{"formula": "wurtzite zinc monosulfide", "case": "substitutional Rh on the Zn site (Rh_Zn), 1 in every 18 substituted", "xc": "PBEsol", "net μ_spin per cell [μB]": 3, "maximum local spin moment [μB]": 1.484}
{"formula": "RuPb3O6", "sg": "Cmc2_1", "case": "neutral missing O atom (V_O) (site 1 of 4), 40-site supercell", "xc": "rVV10", "remark": "doubtful", "net μ_spin per cell [μB]": 8}
{"formula": "chalcopyrite ZnSiAs2", "sg": "I-42d", "case": "Hf substituting for Zn, 25% Hf", "xc": "PBEsol+SOC", "remark": "doubtful", "net μ_spin per cell [μB]": 0.172, "maximum local spin moment [μB]": 0.050}
{"formula": "GeSe (germanium(II) selenide)", "case": "substitutional Al on the Ge site (Al_Ge) in a sheet, 11.1% Al doping", "xc": "TASK", "remark": "doubtful", "net μ_spin per cell [μB]": 0.500, "maximum local spin moment [μB]": 0.029}
{"formula": "CuGeO3", "case": "Cr substituting for Cu in a sheet, 1 in 6", "xc": "PBEsol", "net μ_spin per cell [μB]": 7}
{"formula": "MnCd7As16", "sg": "C2", "case": "two dopants in close proximity", "xc": "PBEsol", "net μ_spin per cell [μB]": 9.997, "maximum local spin moment [μB]": 4.178, "E_int of the pair (< 0 for attraction) [eV]": -0.012}
{"formula": "La4Ni3O8", "sg": "Fmmm", "case": "P substituting for O (site 1 of 3), 1 in 16", "xc": "HSE06", "remark": "doubtful: the cells may be in different spin or electronic states, so their differences needn't come from the stated change", "net μ_spin per cell [μB]": 5}
{"formula": "CsRb4F5", "sg": "C2/m", "case": "neutral F vacancy (next to 1 Cs and 5 Rb), 30-atom cell", "xc": "PBEsol", "net μ_spin per cell [μB]": 1, "maximum local spin moment [μB]": 0.022}
{"formula": "In2Po5", "case": "Zn substituting for In in a sheet, 1 in 10", "xc": "HSE06", "remark": "doubtful", "net μ_spin per cell [μB]": 1}
{"formula": "zinc-blende aluminium nitride", "case": "substitutional Ni on the Al site (Ni_Al), 1 in every 27 substituted", "xc": "PBEsol", "net μ_spin per cell [μB]": 3, "maximum local spin moment [μB]": 1.568}
{"formula": "rhombohedral lanthanum aluminium oxide", "sg": "R-3c", "case": "substitutional vanadium on the La site, 1 in every 8 substituted", "xc": "PBEsol+SOC", "net μ_spin per cell [μB]": 1.998, "maximum local spin moment [μB]": 1.814, "maximum magnitude of the site-projected orbital moment [μB]": 0.029}
{"formula": "ordered In0.5Al0.5S", "sg": "Ima2", "case": "substitutional Ge on the Al site (Ge_Al), 1 in every 8 substituted", "xc": "PBEsol", "remark": "doubtful", "net μ_spin per cell [μB]": 0.331, "maximum local spin moment [μB]": 0.053}
{"formula": "CrPSe4", "sg": "P-1", "case": "neutral interstitial Li (Li_i), 36-site supercell", "xc": "r2SCAN", "net μ_spin per cell [μB]": 19, "maximum local spin moment [μB]": 3.318}
{"formula": "Cd3Zn2S3Te2", "sg": "Cm", "case": "substitutional Ga on the Cd site (Ga_Cd) (site 3 of 3), 1 in every 9 substituted", "xc": "HSE06", "remark": "doubtful", "net μ_spin per cell [μB]": 0.500, "maximum local spin moment [μB]": 0.155}
{"formula": "Pb3O4", "sg": "P42/mbc", "case": "Tl substituting for Pb (3-fold site), 1 in 12", "xc": "PBEsol", "net μ_spin per cell [μB]": 0.993, "maximum local spin moment [μB]": 0.127}
{"formula": "monoclinic lanthanum orthotantalate", "case": "substitutional Sn on the Ta site (Sn_Ta), 12.5% Sn doping", "xc": "PBEsol", "remark": "doubtful: the moment doesn't fit the electron count, so bands are partly filled on this k-mesh", "net μ_spin per cell [μB]": 0.841, "maximum local spin moment [μB]": 0.089}
{"formula": "Fe2TiO5 (iron(III) titanate)", "sg": "C2/c", "case": "substitutional Co on the Fe site (Co_Fe), 1 in every 8 substituted", "xc": "r2SCAN+rVV10", "net μ_spin per cell [μB]": 1, "maximum local spin moment [μB]": 3.852}
{"formula": "W2MoVTe8", "sg": "Imm2", "case": "neutral Te interstitial, 24-atom cell", "xc": "HSE06", "net μ_spin per cell [μB]": 2, "maximum local spin moment [μB]": 1.928}
{"formula": "RbKZnGe", "sg": "Amm2", "case": "neutral Zn vacancy, 32-atom cell", "xc": "r2SCAN", "remark": "doubtful", "net μ_spin per cell [μB]": 0.250, "maximum local spin moment [μB]": 0.029}
{"formula": "Na3CrH6", "sg": "R-3", "case": "substitutional Cd on the Cr site (Cd_Cr), 1 in every 7 substituted", "xc": "r2SCAN", "net μ_spin per cell [μB]": 17, "maximum local spin moment [μB]": 2.293}
{"formula": "Zn3Mo2O9", "sg": "P2_1/m", "case": "substitutional Fe on the Mo site (Fe_Mo) (site 2 of 2), 1 in every 4 substituted", "xc": "r2SCAN+rVV10", "net μ_spin per cell [μB]": 2, "maximum local spin moment [μB]": 1.356}
{"formula": "ε-molybdic anhydride", "case": "substitutional Bi on the Mo site (Bi_Mo), 12.5% Bi doping", "xc": "LDA", "net μ_spin per cell [μB]": 1}
{"formula": "ordered In0.75Ga0.25P", "sg": "Pm", "case": "substitutional Fe on the Ga site (Fe_Ga), 1 in every 4 substituted", "xc": "PBEsol", "remark": "doubtful: the moment doesn't fit the electron count, so bands are partly filled on this k-mesh", "net μ_spin per cell [μB]": 4.807, "maximum local spin moment [μB]": 3.174}
{"formula": "CaMgAsO4F", "sg": "C2/c", "case": "P substituting for O (3-fold site), 6.25% P", "xc": "PBEsol", "net μ_spin per cell [μB]": 1, "maximum local spin moment [μB]": 0.379}
{"formula": "Ca3SbBr3", "sg": "Pm-3m", "case": "substitutional Sn on the Sb site (Sn_Sb), 1 in every 4 substituted", "xc": "AM05", "remark": "doubtful: the moment doesn't fit the electron count, so bands are partly filled on this k-mesh", "net μ_spin per cell [μB]": 0.778, "maximum local spin moment [μB]": 0.337}
{"formula": "Cs2ZnS2", "sg": "Ibam", "case": "Ba substituting for Cs, 1 in 12", "xc": "SOGGA", "remark": "doubtful: the moment doesn't fit the electron count, so bands are partly filled on this k-mesh", "net μ_spin per cell [μB]": 0.816, "maximum local spin moment [μB]": 0.046}
{"formula": "SnNbVS6", "sg": "P3m1", "case": "substitutional P on the S site (P_S) (site 5 of 6), 16.7% P doping", "xc": "HSE06+D3(BJ)", "net μ_spin per cell [μB]": 1.045, "maximum local spin moment [μB]": 1.192}
{"formula": "karrooite (magnesium dititanate)", "case": "substitutional Cu on the Mg site (Cu_Mg), 1 in every 6 substituted", "xc": "r2SCAN+rVV10", "net μ_spin per cell [μB]": 1, "maximum local spin moment [μB]": 0.696}
{"formula": "ordered RbCl0.75Br0.25", "sg": "I4/mmm", "case": "substitutional S on the Cl site (S_Cl) (site 1 of 2), 1 in every 15 substituted", "xc": "PBEsol", "net μ_spin per cell [μB]": 1, "maximum local spin moment [μB]": 0.838}
{"formula": "CsCaAt3", "sg": "P6_3/mmc", "case": "substitutional Ba on the Cs site (Ba_Cs), 1 in every 6 substituted", "xc": "PBEsol", "remark": "doubtful", "net μ_spin per cell [μB]": 0.482, "maximum local spin moment [μB]": 0.040}
{"formula": "Na2TlFeO4", "sg": "P2/m", "case": "neutral O vacancy (6-fold site), 32-atom cell", "xc": "r2SCAN", "net μ_spin per cell [μB]": 0.000, "maximum local spin moment [μB]": 3.984}
{"formula": "L21 TiCu2Al", "case": "substitutional vanadium on the Ti site, 25% V doping", "xc": "GAM", "remark": "doubtful", "net μ_spin per cell [μB]": 2.295}